First-principles data

We ran DFT (r2SCAN) on Ni7AlAs2Te2 in I4/mmm, No. 139 and found that its 450 nm reflectance is 57 %, its 550 nm reflectance is 64 %, its 633 nm reflectance is 67 % and its 650 nm reflectance is 68 %.
When Tm2Ni12P7 in P-6 is calculated with DFT (r2SCAN), the unscreened plasma frequency is 1.89 eV, the root-mean-square Fermi velocity is 1.84 ×10⁵ m/s, the ρ0 × λ is 28.7 ×10⁻¹⁶ Ω m², the minimum unscreened plasma frequency is 1.16 eV, the ħω_p (max) is 2.83 eV and the ρλ along the most favorable axis is 14.0 ×10⁻¹⁶ Ω m².